Compound, Symmetry, Theory, ΔEf [eV/atom]
SrLuAgS3, Cmcm, hybrid DFT (HSE06), -1.74